Formula & Symmetry & Functional & Formation energy from the elements [eV/atom] \\
\hline
FeCl$_2$F$_6$ & No. 148 & LDA & -1.6 \\